Simulation summary

compound & symmetry & system & theory & result \\
\hline
Ba1 Ca1 Ge2 Zn2 & P-3m1 & - & DFT (r2SCAN) & average interband ε₂ between 800 and 2500 nm 11 \\
ZrOTe & P4/nmm & - & r2SCAN+rVV10 & electron effective mass in the ab plane 0.98 m₀; electron effective mass along [001] 1.9 m₀ \\
C$_{29}$H$_{35}$NO$_{6}$ & P1 & - & r2SCAN+rVV10 & N 2p orbital occupancy per atom 3.3; VBM-referenced center of mass of the occupied N 2p partial DOS -5.43 eV \\
K1 Nd1 O3 Pd1 & C2/m & - & DFT (r2SCAN) & E(VB) − E(VB−1) 0.00 eV \\
K2Ag4Se3 & C2/m & - & DFT (r2SCAN) & E(VB) − E(VB−1) 0.23 eV \\
H6 Mn1 Na1 Sr1 & F-43m & - & DFT (r2SCAN) & average QTAIM charge of Na 0.86 e; average QTAIM charge of Sr 1.53 e; average QTAIM charge of Mn 0.88 e; average QTAIM charge of H -0.55 e \\
Cl8 Cr1 In1 Sn2 & P-1 & - & r2SCAN+U+rVV10 & CBM effective mass 3.10 m₀ \\
C1 O2 & R-3c & - & r2SCAN+rVV10 & Bader volume averaged over C sites 4.4 Å³; Bader volume averaged over O sites 18.0 Å³ \\
CsVMoF6 & Imma & - & r2SCAN+U & CBM effective mass 1.70 m₀ \\
B12 H12 Pb1 & P31c & - & DFT (r2SCAN) & atomic volume 9.9 Å³/atom \\
Co1 Mo1 Nb1 & Fddd & - & DFT (r2SCAN) & ħω_p (intraband, unscreened) 2.74 eV; minimum unscreened plasma energy over polarizations 2.15 eV; ħω of the lowest plasmon 10.08 eV; solar absorptance α$_{s}$ (opaque) 35 %; visible light transmittance of a 10 nm film 12 %; width of the hyperbolic region 0.00 eV \\
C3 Hf4 Sb3 Ti2 & C2/c & - & DFT (r2SCAN) & atomic volume 16.6 Å³/atom \\
Mn1 Ru3 Sc2 & P6$_{3}$/mmc & Ru-99 Mossbauer data & DFT (r2SCAN) & isomer shift at Ru nuclei with respect to a metallic Ru absorber 0.21 mm/s \\
AgMgCl4 & P21/c & - & r2SCAN+rVV10 & mean local plus induced spin moment per Ag atom 1 μ_B \\
Lu1 S2 Tl1 & P6$_{3}$/mmc & - & r2SCAN+rVV10 & ΔE$_{hull}$ 0.0 meV/atom; cohesive energy E$_{c}$ 4.96 eV atom⁻¹; ρ$_{calc}$ 7.51 g cm⁻³; DFT+SOC formation energy -1.650 eV atom⁻¹ \\
Ba1 Co2 Sn2 & C2/c & - & DFT (r2SCAN) & total magnetic moment per atom 0.00 Bohr magnetons per atom \\
Mn2 Se6 Ti1 & C2/m & - & r2SCAN+rVV10 & total magnetic moment per atom 0.00 Bohr magnetons per atom \\
Bi1 Y5 & Cmmm & - & DFT (r2SCAN) & shear modulus G 22.9 GPa; modulus of elasticity in tension 58.5 GPa; Poisson's ratio 0.28; ρ$_{calc}$ 5.82 g cm⁻³; bulk modulus B 44.5 GPa; universal elastic anisotropy index 1.3 \\
Zr2AgIn & I4/mmm & - & DFT (r2SCAN) & Bader volume averaged over Zr sites 17.6 Å³; Bader volume averaged over Ag sites 23.8 Å³; Bader volume averaged over In sites 25.1 Å³ \\
Rb6BrCl2F3 & C2/m & - & r2SCAN+rVV10 & F 2p orbital occupancy per atom 5.9; VBM-referenced center of mass of the occupied F 2p partial DOS -1.62 eV \\
Cs2SrPuO6 & Fm-3m & - & r2SCAN shifted to the HSE06 gap + SOC & long-wavelength index of refraction 2.04; ion-clamped dielectric constant 4.15; index of refraction n for 589 nm light 2.24; direct absorption onset at α = 1 μm⁻¹ 2.11 eV; calculated absorption onset energy minus bandgap 0.02 eV; direct absorption onset at α = 10 μm⁻¹ 3.90 eV \\
N6 Nb1 Sc2 Zr3 & C2/m & - & DFT (r2SCAN) & electric field gradient V$_{zz}$ at Sc -0.32 ×10²¹ V/m²; asymmetry parameter of the electric field gradient at Sc 0.14; modulus of the scandium nuclear quadrupole coupling e²Qq/h 1.70 MHz; frequency of the uppermost Sc NQR line 0.364 MHz; electric field gradient V$_{zz}$ at Nb 0.95 ×10²¹ V/m²; asymmetry parameter of the electric field gradient at Nb 0.73 \\
Fe2 Mo1 Ni9 & P4/mmm & - & DFT (r2SCAN) & d ln M/d ln V 0.61; bulk modulus B 223 GPa \\
Cr5 Pb1 Se8 & C2/m & - & DFT (r2SCAN) & atomic volume 21.9 Å³/atom \\